First-principles data

At the SevenNet-l3i5+D3(BJ) (machine-learned potential) level, rutile HfO2 shows a relative total energy (P21/c phase taken as zero) of 39.62 meV per atom.
According to optB86b-vdW, cubic ZrO2 in Fm-3m (remark: doubtful: it includes the strain energy of another functional's geometry) has a relative total energy (P21/c phase taken as zero) of 48.49 meV per atom.
According to GFN1-xTB (tight binding), orthorhombic ZrSe2 in Pca2_1 has a relative total energy (P21/c phase taken as zero) of 1.74 meV per atom.